Relaxed structures from a DFT study of the gas-phase protolysis NbH3Cp2 + N2H4 → NbH3(NH2NH)Cp + CpH

They can include metastable forms and fragments. Learned potentials proposed many of the starting structures.

A free molecule (5 C, 11 H, 2 N and 1 Nb atoms, singlet), relaxed in ωB97X-D3(BJ):
19
pbc="F F F"
Nb 0.301 0.391 -0.002
C -1.599 -0.968 -0.478
H -2.541 -0.48 -0.729
C -1.155 -1.304 0.828
H -1.696 -1.121 1.756
C 0.135 -1.889 0.718
H 0.741 -2.267 1.539
C 0.488 -1.914 -0.66
H 1.416 -2.3 -1.075
C -0.585 -1.343 -1.399
H -0.626 -1.23 -2.48
H 1.936 0.264 -0.594
H 0.561 0.831 -1.675
H 1.543 0.088 1.193
N -0.551 2.038 0.718
H -1.194 2.706 1.114
N 0.736 2.524 0.4
H 0.778 3.189 -0.362
H 1.314 2.785 1.188
